Computed values

According to r2SCAN on HSE06 geometries, a defect pair of hafnium at the lanthanum position and hafnium at the lanthanum position in hexagonal lanthanum(III) oxide (space group No. 164) (charge +1, spin 1/2, about C1 symmetry, nucleus: La with 7 O at 2.39 to 2.63 Å, 4.01 Å from the atom with the most spin) (remark: this charge is never the stable one) has a N↑ − N↓ in the atom's Voronoi cell of 0.006 electrons.

According to r2SCAN ΔSCF on r2SCAN+rVV10 geometries, a Cl atom (bonded to 3 Cu of the surface; one of 2 alike) of the adsorbed product of the step WCl4* → WCl3* + Cl* (earlier: WCl5 dissociates at its bond to Cl) on bare Cu(111) (coverage 1.14 per nm²) (remark: not checked against measurements; the product may have lower forms) has a Cl 2p3/2 BE shift (after adding the work function of the surface without adsorbates, reference: Cl attached to H in HCl vapor) of -4.27 eV, a Cl 2p3/2 BE shift, initial-state part (adsorbate-free surface WF added, reference: Cl bonded to H in gas-phase HCl) of 0.08 eV and an electronic relaxation part of the work-function-corrected chlorine 2p3/2 XPS shift vs. Cl attached to H in HCl vapour (Φ of the adsorbate-free surface added) of -4.35 eV.

At the HSE06 on r2SCAN geometries level, an O atom (bonded to 1 In and 2 Ga; 3.34 Å from the defect) at an O vacancy (charge +2; the missing O was bonded to 1 In and 2 Ga; nearest metals Ga at 1.7 Å, Ga at 2.0 Å, In at 2.5 Å, Ga at 3.0 Å and Ga at 3.0 Å) in amorphous In-Ga oxide (In:Ga = 1:2) (remark: such values missed their lab check; a learned potential made the glass) shows an electric quadrupole coupling constant C_Q of the O-17 nucleus of 6.52 MHz.

According to rev-vdW-DF2, the reaction WO2Cl2(g) + 3 SiH4(g) → W(s) + SiCl2(g) + 2 SiO(g) + 6 H2(g) (remark: this method missed its lab check, putting depositions too far uphill) has a ΔE_rxn (electronic) of 3.20 eV, a Gibbs reaction energy at 200 °C, all gases at 1 bar each of -0.06 eV, a Gibbs reaction energy at 300 °C, all gases at 1 bar each of -0.68 eV and a Gibbs reaction energy at 400 °C, all gases at 1 bar each of -1.31 eV.

According to PBE0-D3(BJ) on r2SCAN+rVV10 geometries, the reaction B-O + HBr → B-Br + H-O of one molecule with one B-O bond in B- and P-doped silica glass with B:P:Si = 3:2:14 (simulated as Si28B6P4O75) (at one 1.38 Å bond picked as typical, with the attacked B bonded to 3 O, and the leaving O to 1 B and 1 P at an angle of 142° to the bond) (remark: not checked against measurements; the glass is a bond-switching model) has a pre-reactive complex energy relative to the separated reactants (free molecule and empty glass) of -0.02 eV.

According to B3LYP-D4/C-PCM with no outer waters, [Sn(NH2OH)(H2O)4]²⁺(aq) (roughly square pyramidal, singlet, ligand bound by 1 O on N, protonated at amine N; ligand, in any protonation state: hydroxylamine) has a bond length from Sn to the ligand's O on N of 2.171 Å, a distance from Sn to the nearest coordinated water oxygen of 2.426 Å and a largest Sn–Ow bond distance of 2.728 Å.

At the r2SCAN meta-GGA level, an O atom (bonded to 3 Ga; 3.67 Å from the defect) at an O vacancy (charge 0; the missing O was bonded to 2 In and 2 Ga; nearest metals Ga at 1.0 Å, Ga at 2.2 Å, In at 2.2 Å, In at 2.8 Å and Ga at 3.2 Å) in amorphous In-Ga-O with In:Ga = 1:5 (remark: such values missed their lab check; a learned potential made the glass) shows an electric quadrupole coupling constant C_Q of the O-17 nucleus of 4.39 MHz and an EFG tensor asymmetry of 0.69.

At the HSE06 hybrid DFT level, a near-interface V_Si at SiO2/relaxed Si0.5Ge0.5(001) (1.8 Å into the Si0.5Ge0.5 from interface 2, at a site bonded to 1 Ge + 1 O + 2 Si) (remark: one site in one model) shows a total spin magnetic moment (q = -2) of 0.00 μB and a shortest O-Si distance across the vacancy in charge state -2 of 1.70 Å.

At the RPBE on r2SCAN geometries level, lithium diffusion via vacancies in RuSi (ruthenium monosilicide) (space group No. 221) (on Si's site, paired with a vacancy of Si) (remark: not checked against measurements; may not be converged with the cell's size) shows a solute–vacancy binding energy (positive = attractive) of -0.31 eV.

At the HSE06 ΔSCF on r2SCAN+rVV10 geometries level, a surface Zn atom (bonded to 3 O, and to O of the adsorbate; 1.3 Å below the adsorbate-free surface's top heavy atom) beside the adsorbed product of the step O-SnMe3* + H2O → O-SnMe2(OH)* + CH4 (earlier: SnMe4 binds at O-H and loses Me as CH4) on hydroxylated wz-ZnO(0001) (5.6 μ-OH nm⁻²) (coverage 0.92 per nm²) (remark: its lab check passed, but had no case like this; the slab has an unscreened polarization field; the slab's own field lowers the top's lines by roughly 0.2 eV against the substrate's; its calibration, in a metal, may not carry over; the product may have lower forms) shows a binding energy Eb of the zinc 2p3/2 level with respect to the vacuum level of the surface without adsorbates (calibrated to one measured line) of 1024.21 eV.

According to HSE06 on r2SCAN geometries, an O atom (bonded to 3 In and 1 Zn; 3.69 Å from the defect) at interstitial H (charge +1; as a hydroxyl; nearest metals In at 2.6 Å, In at 2.6 Å, In at 2.8 Å, Zn at 2.9 Å and Zn at 3.1 Å) in amorphous In-Zn oxide (In:Zn = 1:1) (remark: such values missed their lab check; a learned potential made the glass) has an electric quadrupole coupling constant C_Q of the O-17 nucleus of -3.23 MHz.

According to LAK with a full core hole on r2SCAN geometries, a random O atom in amorphous InGaZnO_x (In/Ga/Zn molar ratio 1/3/2) (defect-free) (remark: such values missed their lab check; a learned potential made the glass) has a center of gravity of the O K-edge absorption from 528 to 548 eV (mean of 64 sites, 1 eV broadening, energy scale calibrated to the measured ZnO peak) of 538.64 eV, a min E_centroid across 64 sites for O K-edge XAS (528–548 eV, 1 eV broadening, calibrated on the measured ZnO peak) of 538.17 eV, a highest O K-edge XAS centroid among 64 sites (528–548 eV window, 1 eV broadening, aligned to the experimental peak of ZnO) of 539.31 eV, an O K-edge NEXAFS centroid variability between sites (1 SD, n = 64) of 0.23 eV, a centre of gravity of the oxygen K-edge absorption spectrum in the range 528–548 eV (broadened by 1 eV, calibrated to the experimental ZnO peak), mean for the 17 sites with 2 Ga and 1 Zn nearest neighbours of 538.71 eV and a centre of gravity of the oxygen K-edge absorption spectrum over 528–548 eV, with 1 eV broadening and calibration to the measured peak of ZnO, averaged across the 7 sites with 3 Ga as bonded neighbours of 538.76 eV.

According to PBEsol on r2SCAN geometries, lithium at the ruthenium position in Al3 Ru2 (space group No. 139) (remark: not checked against measurements) has a Li impurity formation energy, referenced to bulk Li and bulk Ru of 1.38 eV.

According to rev-vdW-DF2 on r2SCAN+rVV10 geometries, one Cl atom on free-standing monolayer h-BN with a single N vacancy (the relaxed defect's two sides differ, and one is called the upper) (remark: r2SCAN+rVV10 missed the one such barrier measured; partly strain, at r2SCAN+rVV10's lattice constant) has an energy at the translocation transition state referenced to the gas-phase atom of 0.77 eV, an energy relative to ½ Cl2 at the transition state for passing through of 2.19 eV and an ETS for crossing the sheet vs an adatom on the pristine sheet of 1.51 eV.

At the HSE06 on r2SCAN geometries level, a Zn atom (bonded to 5 O; 3.35 Å from the defect) at an O vacancy holding one H (charge -1; as H on metal; the missing O was bonded to 3 Zn; nearest metals Zn at 1.7 Å, Zn at 1.7 Å, Zn at 2.8 Å, Zn at 3.1 Å and In at 3.1 Å) in amorphous In-Zn oxide (In:Zn = 1:2) (remark: such values missed their lab check; a learned potential made the glass; it may ionize in a larger cell; metals trap two of the electrons, and in HSE06 such forms are almost never as stable as charge +1; includes a lasting rearrangement of the glass) shows a zinc-67 quadrupolar coupling C_Q of 14.9 MHz.

According to ωB97X-V, the reactant complex of the gas-phase ligand exchange Mo(N(CH3)2)4 + Al(CH3)3 → Mo(N(CH3)2)3(CH3) + Al(N(CH3)2)(CH3)2 (singlet) (remark: spin-contaminated) has a molybdenum–nitrogen distance for the bond that the reaction cleaves of 2.11 Å, a bond order (Mayer) of the Mo–N bond broken on going from reactants to products of 0.61, an aluminum–carbon distance for the bond that the reaction cleaves of 2.02 Å, a bond order (Mayer) of the Al–C bond broken on going from reactants to products of 0.88, a r_Mo–C (bond formed during the reaction) of 2.85 Å and a Mayer bond order of the new Mo–C bond made by the reaction of 0.25.

At the r2SCAN+rVV10 level, tin at the molybdenum position in 2H-molybdenum(IV) telluride shows a minimum Sn–Te interatomic distance in charge state -1 of 2.85 Å, a tin displacement from the lattice site in the -1 charge state of 0.10 Å, a minimum Sn–Te interatomic distance in charge state -2 of 2.83 Å and a tin displacement from the lattice site in the -2 charge state of 0.22 Å.

At the LAK on r2SCAN geometries level, an O atom (bonded to 1 In and 2 Ga; 2.66 Å from the defect) at interstitial H (charge -1; as H on metal; nearest metals Ga at 1.6 Å, Ga at 1.9 Å, Zn at 3.1 Å, In at 3.1 Å and Ga at 3.4 Å) in amorphous InGaZnO_x (In/Ga/Zn molar ratio 2/1/2) (remark: such values missed their lab check; a learned potential made the glass; usually not the lowest form at this charge; includes a lasting rearrangement of the glass) shows an electric quadrupole coupling constant C_Q of the O-17 nucleus of 4.51 MHz.

According to harmonic transition-state theory on r2SCAN+rVV10//rev-vdW-DF2, the dissociation of adsorbed CF2O into adsorbed CFO and F on Pt(111) (remark: the same calculation in rev-vdW-DF2 missed its lab check on barriers) has a log10(k1/s⁻¹), forward step, T = 200 °C of 9.5, a log10(k1/s⁻¹), forward step, T = 300 °C of 9.6, a log10(k1/s⁻¹), forward step, T = 400 °C of 9.7, a base-10 logarithm of the per-site reverse rate constant in s⁻¹ at 300 °C and unit coverages of 8.3 and a log10 of the reaction probability per incident gas molecule at 300 °C of -2.9.

At the r2SCAN meta-GGA level, an As vacancy near the interface of pseudomorphic In0.5Al0.5As on In0.5Ga0.5As(001) (9.5 Å into the In0.5Ga0.5As from interface 2, at a site bonded to 2 Ga + 2 In) (remark: one site in one model; the defect moves or rebonds away from this site; not converged with the cell's size; the same calculation in HSE06 missed its lab check) shows a spacing of the (q/q−1) and (q+1/q) charge transition levels, U_eff = ε(q/q−1) − ε(q+1/q), at q = -2 of -0.11 eV.

According to r2SCAN+rVV10, ZrS2 (zirconium(IV) sulfide) (space group No. 164) (1T polytype, in tension along [0001], other stresses relaxed) has a smallest zirconium–sulfur separation at maximum stress between atoms that were neighbours at zero strain of 2.57 Å and a longest Zr-S distance at maximum stress among pairs that are neighbours in the undeformed lattice of 2.57 Å.

At the r2SCAN meta-GGA level, an In atom (with a share of the trapped electrons; neighbours O at 2.11, 2.18 and 2.20 Å; nearest metal Zn at 2.90 Å; 1.57 Å from the defect) at an O vacancy (charge 0; the missing O was bonded to 2 In and 2 Zn; nearest metals In at 1.6 Å, Zn at 1.9 Å, In at 2.2 Å, Zn at 2.7 Å and In at 3.8 Å) in amorphous In-Zn-O with In:Zn = 5:1 (remark: not checked against measurements; a learned potential made the glass; it may ionize in a larger cell; with the core hole its sign may differ) shows an In 1s XPS binding energy shift (initial-state approximation) referenced to the mean of all In sites in the defect-free film of 0.57 eV and an initial-state chemical shift of the In 1s XPS binding energy from the same atom's defect-free value of 0.67 eV.

According to DD-r2SCAN, a defect pair of zinc at the indium position and molybdenum at the indium position in bixbyite indium sesquioxide (space group No. 206) (in its lowest form at each charge) (remark: the supercell may bias an open shell's anisotropy; not checked against measurements) has a minimum principal component of the elastic dipole tensor, charge state +1, Fermi level at the valence band maximum (positive for expansion) of -8.7 eV, a middle eigenvalue of the elastic dipole tensor, charge state +1, EF at the valence band maximum (positive for lattice expansion) of -6.6 eV and a largest principal value of the elastic dipole tensor in charge state +1 with the Fermi level at the VBM (positive for lattice expansion) of -5.7 eV.

According to r2SCAN meta-GGA, an O atom (bonded to 3 In and 1 Ga; 3.62 Å from the defect) at an O vacancy with one H 2.3 Å away (charge +1; as H on metal; the missing O was bonded to 1 In, 1 Ga and 2 Zn; the metals nearest to the vacant site are Ga at 2.0 Å, Zn at 2.2 Å, Zn at 2.4 Å, In at 3.0 Å and Ga at 3.1 Å) in amorphous InGaZnO4 (remark: not checked against measurements; a learned potential made the glass; without the cell's charged background, about 0.2 eV higher per unit of positive charge; with the core hole its sign may differ) has an O 1s XPS binding energy shift (initial-state approximation) referenced to the mean of all O sites in the defect-free film of 0.36 eV and an initial-state chemical shift of the O 1s XPS binding energy from the same atom's defect-free value of -0.01 eV.

According to HSE06-D3(BJ)//r2SCAN+rVV10, the reaction Ga* + 3 F* + 2 C2H6(g) → Ga vacancy + GaF(C2H5)2(g) + 2 HF(g) at a top Ga atom (originally bonded to 6 F) on sixfold-coordinated site on GaF3(01-12) (2.01 nm² cell) (remark: r2SCAN+rVV10 missed its lab check on which materials etch) has an overall reaction energy per atom removed of 5.66 eV.

At the RPBE on rescaled r2SCAN geometries level, an isolated [110] wire in vacuum, 0.42 nm in diameter, of Mo (molybdenum) (space group No. 229) (4 atoms per repeat, 300 K, current along the wire) (remark: not checked against measurements) shows a ballistic conductance at E − EF = -0.2 eV of 3.99 G₀, a ballistic conductance at E − EF = -0.1 eV of 4.00 G₀, a ballistic conductance at E − EF = +0.1 eV of 4.35 G₀ and a ballistic conductance at E − EF = +0.2 eV of 4.74 G₀.

At the ωB97M-V/SMD//B3LYP-D4 level, aqueous HF2⁻ scission of the corner Si-C bond of SiH-CH2 in the Si4(CH2)6 cage cluster (other corners H-terminated), modelling SiC (3 further explicit waters, etchant at 1 mol/L, direct path with no adduct) (remark: this method missed its lab check) shows a Gibbs free energy barrier at 25 °C (largest rise from the reactants or any preceding minimum) of 161.2 kJ mol⁻¹, a base-10 logarithm of the per-bond Eyring rate in s⁻¹ at 25 °C and an etchant concentration of 1 mol L⁻¹ of -15.4 and a log_10 of the per-bond second-order Eyring rate constant (M⁻¹ s⁻¹) at 25 °C in the dilute limit of -15.4.

At the ωB97M-V//ωB97X-D3(BJ) level, the gas-phase ion-pair formation e⁻ + WCl5(OSiMe3) → WCl5⁻ + OSiMe3⁺ (rearranged) + e⁻ (remark: not checked against measurements; far from the other functionals) shows a thermochemical threshold Eth(0 K) of 5.73 eV.

According to PBE0-D3(BJ)//ωB97X-D3(BJ), the gas-phase ligand exchange PtH(CH3)(cod) + AlH3 → PtH2(cod) + AlH2(CH3) (cod: 1,5-cyclooctadiene) (remark: not checked against measurements; one step's saddle wasn't found in DFT) has a TS enthalpy at 298 K relative to separated reactants (singlet pathway, step 1 of 2) of -70.1 kJ mol⁻¹.

At the RPBE//rev-vdW-DF2 level, SiH2Cl2* → SiHCl2* + H* on Ni/Si-terminated NiSi(111) with 1.9 Cp/nm² preadsorbed (1.54 nm² cell) (remark: not checked against measurements; an adsorbed state may be short-lived) shows an energy of reaction with all species adsorbed separately of -1.29 eV.

At the optB88-vdW on rev-vdW-DF2 geometries level, an ordered monolayer of the thiol C12H23F3S (R-SH → RS* + H*, R = 12,12,12-trifluorododecyl, H* on a surface anion) on uncoated rutile-phase SnO2(110) (3.11 molecules per nm², 2 per cell) (remark: this kind of calculation missed its lab check; sensitive to the slab's thickness; such changes were mostly too negative) shows a coating-induced work function change Δφ from the vacuum level shift under flat-band conditions of -0.33 eV.

According to PBEsol on HSE06 geometries, Ir on Si's site in α-quartz SiO2 (space group P3221) (charge -1, spin 1, about C2 symmetry) has a combined contribution of all iridium atoms to the net spin magnetisation of 1.31 electrons, a combined contribution of all oxygen atoms to the net spin magnetisation of 0.66 electrons and a combined contribution of all silicon atoms to the net spin magnetisation of 0.02 electrons.